DFT results

According to r2SCAN+D4, LuOAt (C2/m) has a static εr of 12.
At the r2SCAN+rVV10 level, K6CoSe4 (P63mc) shows a formation enthalpy of -1.2 eV/atom.
At the r2SCAN+rVV10 level, IrTeI (P3m1) shows a net magnetization of 0.0 μB/atom.
At the r2SCAN level, BaIn6 (R-3m) shows a volume per atom of 29 A^3/atom.